Computed values

ordered Zr0.75Ti0.25C [Pm-3m], neutral C-site vacancy (next to 6 Zr), 32-atom supercell
functional: DFT-PBEsol
density of states within about 0.4 eV of the Fermi energy: 0.208 states/eV per atom

ordered Al0.5InGa0.5O3 [R3]
functional: DFT-PBEsol
static dielectric constant ε0: 13.9

Nb5Te4 [I4/m], neutral C at an interstitial site, tellurium-rich, 27 atoms/cell
functional: PET-OMat-S (machine-learned potential)
energy of formation: 1.51 eV

Al2CO [P-6m2], neutral O vacancy, 32-atom cell, from the pure elements
functional: DFT-r2SCAN
remark: doubtful
energy of formation: 5.91 eV

ZrSnSe4 [P-3m1]
functional: PBE+D3(BJ)
unit-cell parameter a: 3.788 Å
c-axis lattice parameter: 12.09 Å

γ-TiCu [P4/nmm]
functional: DFT (LDA)
density of states within about 0.4 eV of the Fermi energy: 0.637 states/eV per atom

ZnAl2 [P-3m1], Ga substitutional on Zn, -3% biaxial strain in the (0001) plane (cubic {111}), 1 in 9 substituted
functional: DFT-PBE
unit-cell parameter a: 2.741 Å
c-axis lattice parameter: 7.154 Å
⟨dNN⟩ (dopant site, 12-fold coordination): 2.817 Å
per-atom volume change ΔV/V0: -0.240 %

GaAl2N2As(100) slab [P2_1], 15.5-Å-thick slab
functional: HSE06@PBE
computed minimum direct energy gap: 2.684 eV

NiPt(11-20) slab [P-6m2], 8.0-Å-thick slab
functional: DFT-PBEsol
density of states within about 0.2 eV of the Fermi energy: 1.559 states/eV per atom
spin polarization near the Fermi level: -58.80 %
maximum local spin moment: 0.867 Bohr magnetons

BCT-zinc oxide(100) slab, 8.3-Å-thick slab
functional: PBEsol+D3(BJ)
E_vac − E_CBM: 4.36 eV
measured: ZnO (P63mc): electron affinity = 4.2 eV (approximate)

Ti5NbN6(100) slab [C2/m], 4.5-Å-thick slab
functional: DFT-PBEsol
E_surf: 2.99 J/m2

rock-salt scandium nitride(001) slab, 13.4-Å-thick slab
functional: DFT-PBEsol
E_surf: 1.35 J/m2